When surface decomposition of H2O* to OH* + H* on the Si termination of NiSi2(111) is calculated with optB88-vdW//rev-vdW-DF2 (remark: not checked against measurements), the surface reaction energy ΔE, each adsorbate in its own cell is -1.26 eV.
We ran r2SCAN+rVV10 on the reaction C4H12NOSi* + H* → C4H13NOSi at a full inhibitor layer of bis(dimethylamino)dimethylsilane (bound by SiMe2(NMe2)2 + H* → SiC4H12N* + C2H7N; 2.1 per nm²) on a-SiO2 with a surface OH coverage of 4.1 per nm² (1.45 nm² surface unit cell) (remark: this method missed its lab check on layers' densities and losses; one patch of a glass that a learned potential made; the adsorbed product is no minimum; the slab has a lower form) and found that its energy of reaction to the adsorbed products is 1.81 eV and its desorption energy of the gaseous by-product is 0.62 eV.
When the surface reaction H2O(ads) + Cl(ads) → HCl(ads) + OH(ads) on Co/Si-terminated CoSi(100) is calculated with rev-vdW-DF2 (remark: not checked against measurements), the surface reaction energy ΔE, each adsorbate in its own cell is 0.53 eV.
When the reaction N(CH3)2* + N2H4* → HN(CH3)2* + NH2NH* on W(110) is calculated with r2SCAN+rVV10//rev-vdW-DF2 (remark: not checked against measurements), the surface reaction energy ΔE, each adsorbate in its own cell is -0.62 eV.
When CHCO* → CH* + CO* on Mo(111) is calculated with r2SCAN+rVV10//rev-vdW-DF2 (remark: not checked against measurements), the surface reaction energy ΔE, each adsorbate in its own cell is 0.32 eV.
We ran rev-vdW-DF2 on the reaction Ti(N(CH3)2)2Cl2* → Ti(N(CH3)2)2Cl* + Cl* on Al-terminated Al3Ti(110) (remark: this method puts whole depositions too far uphill) and found that its surface reaction energy ΔE, each adsorbate in its own cell is 0.16 eV.
When the reaction PH3 → PH2* + H* (with the H going to the surface's O) on a-Al2O3 with a surface OH coverage of 7.2 per nm² (1.11 nm² surface unit cell) is calculated with optB88-vdW//r2SCAN+rVV10 (remark: not checked against measurements; one patch of a glass that a learned potential made; other bonds change too; the slab has a lower form), the final-state energy with products adsorbed, relative to reactants at infinite separation is 0.09 eV.
We ran RPBE//rev-vdW-DF2 on scission of CH3CH2CH2* into CH3CH2CH* and H* on the (011) face of PtSi terminated by Si (axes b < a < c) (remark: not checked against measurements) and found that its surface reaction energy ΔE, each adsorbate in its own cell is 0.96 eV.
We ran rev-vdW-DF2 on the reaction Rh(acac)3* → Rh(CH3C(O)CHC(CH2)O)(acac)2* + H* on Si-terminated MnP-type RhSi(011) (axes b < a < c) (acac: acetylacetonate) (remark: this method puts whole depositions too far uphill) and found that its surface reaction energy ΔE, each adsorbate in its own cell is -2.00 eV.
We ran ωB97M-V//r2SCAN+rVV10 on the reaction SiH2CH3* + H* → SiH2* + CH4(g) (elimination from an adsorbed fragment; the group's CH3 leaves with the other site's H) at the two atoms of one dimer (Si-SiH2CH3 and Si-H) on hydrogen-passivated (2×1) reconstruction of the silicon (001) surface, outside the reaction site (surface cell area 2.36 nm²) (remark: not checked against measurements; the path's product lies well above the lowest) and found that its reaction energy ΔE_r to the isolated products is 2.46 eV, its ΔE(ads. products), pre-desorption reaction energy is 2.35 eV and its desorption energy of the gaseous product is 0.11 eV.
When the C2H5* fragmentation step giving CH3* + CH2* on a Ti5Si3(0001) slab with an Si/Ti mixed termination is calculated with rev-vdW-DF2 (remark: not checked against measurements; the program warned about an electronic state), the surface reaction energy ΔE, each adsorbate in its own cell is -0.59 eV.
When the elementary step CH3OH* + Cl* → CH3O* + HCl* on Ru(0001) is calculated with RPBE//rev-vdW-DF2 (remark: not checked against measurements), the surface reaction energy ΔE, each adsorbate in its own cell is 1.33 eV.
We ran r2SCAN+rVV10//rev-vdW-DF2 on *CH3OH → *CH2OH + *H on Rh(111) predosed with chlorine to 7.0 atoms nm⁻² (1.01 nm² surface supercell) (remark: not checked against measurements; the slab's lower magnetic state isn't used) and found that its surface reaction energy ΔE, each adsorbate in its own cell is 0.47 eV.
When scission of IrCl(CO)* into Ir(CO)* and Cl* on the (011) face of IrSi terminated by Si (axes b < a < c) is calculated with optB88-vdW//rev-vdW-DF2 (remark: this method puts whole depositions too far uphill), the surface reaction energy ΔE, each adsorbate in its own cell is -0.34 eV.
When the reaction [C4H4N]* + MoO2Cl2 → Cl* + [C4H4N]MoO2Cl* at a full inhibitor layer of pyrrole (bound by pyrrole → C4H4N* + ½ H2; 3.9 per nm²) on bare TiN(100) (1.78 nm² cell) is calculated with r2SCAN+rVV10 (remark: not checked against measurements; other bonds change too), the final-state energy with products adsorbed, relative to reactants at infinite separation is -1.93 eV.
When the reaction [C6H13S]* + HfCl4 → Cl* + [C6H13S]HfCl3 at a full inhibitor layer of hexanethiol (bound by HexSH + OH* → C6H13S* + H2O; 4.2 per nm²), less one molecule per cell, on amorphous HfO2 with 6.7 OH per nm² (1.19 nm² cell) is calculated with HSE06-D3(BJ)//r2SCAN+rVV10 (remark: not checked against measurements; one patch of a glass that a learned potential made; the separated products may be too high), the reaction energy from the separated reactants to the separated products is 0.30 eV.